DFT results

low-density a-InGaZnO4 (ρ = 5.24 g/cm³), In atom (bonded to 5 O; 3.65 Å from the defect) at an O vacancy holding two H (charge 0; as two H on metals; the missing O was bonded to 2 Ga and 2 Zn; nearest metals Ga at 1.8 Å, Zn at 2.1 Å, Ga at 2.7 Å, Zn at 2.7 Å and Zn at 3.6 Å) by HSE06 on r²SCAN geometries (remark: such values missed their lab check, which had only other elements; a learned potential made the glass; includes a lasting rearrangement of the glass) -> nuclear quadrupole interaction constant C_Q(¹¹⁵In) 180 MHz